Simulation summary

layered double perovskite BaCo₂LaO₆ by DFT (r2SCAN) -> crystallographic density Dx 7.03 g/cm3, energy above the convex hull of competing phases 85 meV atom⁻¹, crystal binding energy relative to isolated atoms 5.47 eV atom⁻¹, density of states at the Fermi level 0.38 per eV per atom
GdO₆Sc₃ [Pnma] by DFT (r2SCAN) -> crystallographic density Dx 5.25 g/cm3, energy above the convex hull of competing phases 53 meV atom⁻¹, crystal binding energy relative to isolated atoms 7.09 eV atom⁻¹
N₄OTi₄ [I4/m] by DFT (r2SCAN) -> crystallographic density Dx 4.84 g/cm3, energy above the convex hull of competing phases 28 meV atom⁻¹, crystal binding energy relative to isolated atoms 6.60 eV atom⁻¹, density of states at the Fermi level 0.25 per eV per atom
GeMoNaP₃ [P3m1] by r²SCAN+rVV10 -> crystallographic density Dx 4.22 g/cm3, energy above the convex hull of competing phases 99 meV atom⁻¹, crystal binding energy relative to isolated atoms 4.01 eV atom⁻¹
Ba₂HfOS₃ [Pnma] by DFT (r2SCAN) -> crystallographic density Dx 4.60 g/cm3, energy above the convex hull of competing phases 195 meV atom⁻¹, crystal binding energy relative to isolated atoms 5.61 eV atom⁻¹
FeGe₂Ni₂Y [P3̄m1] by DFT (r2SCAN) -> crystallographic density Dx 7.30 g/cm3, crystal binding energy relative to isolated atoms 4.85 eV atom⁻¹, density of states at the Fermi level 0.471 per eV per atom
Cu2Co3O5 [P-3m1] by r²SCAN+U -> crystallographic density Dx 6.23 g/cm3, energy above the convex hull of competing phases 48 meV atom⁻¹
Mg3Co9Si16O39(CN)F9 [P1] by r²SCAN+U+rVV10 -> crystallographic density Dx 2.88 g/cm3, energy above the convex hull of competing phases 49 meV atom⁻¹
AuCa₂O₃ [Pmmm], no spin by DFT (r2SCAN) -> crystallographic density Dx 6.17 g/cm3, crystal binding energy relative to isolated atoms 4.87 eV atom⁻¹
BaFe₃LaO₇ [Cmm2] by r²SCAN+U -> crystallographic density Dx 4.99 g/cm3, energy above the convex hull of competing phases 48 meV atom⁻¹
As₂LaRu₂ [I4/mmm] by DFT (r2SCAN) -> crystallographic density Dx 8.55 g/cm3, energy above the convex hull of competing phases 8 meV atom⁻¹, crystal binding energy relative to isolated atoms 5.32 eV atom⁻¹, density of states at the Fermi level 0.47 per eV per atom
Al₃LaPd₂ [P6/mmm] by DFT (r2SCAN) -> crystallographic density Dx 6.44 g/cm3, energy above the convex hull of competing phases -41 meV atom⁻¹, crystal binding energy relative to isolated atoms 4.70 eV atom⁻¹, density of states at the Fermi level 0.42 per eV per atom
Sn3VO5 [C2/m] by r²SCAN+U+rVV10 -> crystallographic density Dx 6.01 g/cm3, energy above the convex hull of competing phases 74 meV atom⁻¹
Ir₄ZnZr₃ [Im3̄m] by DFT (r2SCAN) -> crystallographic density Dx 13.68 g/cm3, energy above the convex hull of competing phases 134 meV atom⁻¹, crystal binding energy relative to isolated atoms 6.62 eV atom⁻¹, density of states at the Fermi level 0.71 per eV per atom
HfScSe₅Y [P2₁/c] by r²SCAN+rVV10 -> crystallographic density Dx 6.64 g/cm3, energy above the convex hull of competing phases 94 meV atom⁻¹, crystal binding energy relative to isolated atoms 5.38 eV atom⁻¹
Li₇O₃ [P6₃/mmc] by DFT (r2SCAN) -> crystallographic density Dx 1.57 g/cm3, energy above the convex hull of competing phases 190 meV atom⁻¹, crystal binding energy relative to isolated atoms 3.55 eV atom⁻¹, density of states at the Fermi level 0.05 per eV per atom